Calculated properties

formula & symmetry & system & functional & result & experimental value \\
\hline
CdAu₃ & No. 139 & - & r²SCAN & magnetization M 0.00 μB/atom & - \\
Cd₃Pd₂Ba & No. 191 & - & r²SCAN & enthalpy of formation -0.51 eV per atom & - \\
SnZrTe & No. 129 & - & r2SCAN+rVV10 & crystallographic density D_x 7.71 g/cm3; energy above the lowest-energy combination of other phases -51 meV per atom; E_coh per atom 4.81 eV per atom; total DOS at the Fermi energy 0.22 per eV per atom & density = 7.826 g/cm³ (tetragonal, calculated from X-ray cell) \\
Y₂CBr₂ & No. 164 & - & PBEsol's bands and phonons, by Fröhlich's formula & Fröhlich parameter max(α_e, α_h) 1.8 & - \\
Bi₂InTe & No. 166 & - & r2SCAN+rVV10, for the best-conducting or the mean polarisation & energy of the lowest-lying plasmon mode for the most conducting or the mean polarization 5.32 eV & - \\
TiZr₂Sb & No. 82 & - & r²SCAN & transport spin polarization (negative if minority spins dominate) 0.0 %; lowest plasma frequency ω_p along any direction 1.21 eV; maximum plasma frequency over all directions 1.33 eV; bulk resistivity times mean free path, ρ_0λ 49.2 10⁻¹⁶ Ω m²; best-axis resistivity scaling figure of merit ρ_0 × λ 44.5 10⁻¹⁶ Ω m²; ρλ along the worst axis 52.0 10⁻¹⁶ Ω m² & - \\
CaSrN & No. 160 & pair: Ca Sr & a learned potential, in random cells that it relaxed and DFT didn't & E_ord (MLIP) -8 meV per atom & - \\
CaNaBN₂ & No. 107 & - & r²SCAN & atomic volume 13.4 Å3/atom & - \\
LaO & No. 129 & - & phonons alone in r2SCAN, at 300 K & electronic mean free path ℓ at T = 300 K calculated with r²SCAN 9.4 nm & - \\
NiAl2 & Fm-3m & - & phonons alone in r2SCAN, at 300 K & electronic mean free path ℓ at T = 300 K calculated with r²SCAN 14.0 nm & - \\
antifluorite Rb2Te & Fm-3m & - & r2SCAN+rVV10 & atomic volume 50.7 Å3/atom & - \\
In₄YbLa & No. 187 & - & GGA-PBE & atomic volume 27.7 Å3/atom & - \\
Ni₂VP₂ & No. 166 & - & r²SCAN & enthalpy of formation -0.45 eV per atom & - \\
defect chalcopyrite Ga₂CdSe₄ & - & - & r²SCAN & enthalpy of formation -0.75 eV per atom & - \\
Zn2P2Se6 & P-31m & - & DD-RSH-CAM with spin-orbit coupling & offset of the lowest direct gap above the band gap calculated with DD-RSH-CAM 0.21 eV & - \\
BaSeS2 & P-421m & - & r2SCAN+rVV10 & atomic volume 25.4 Å3/atom & - \\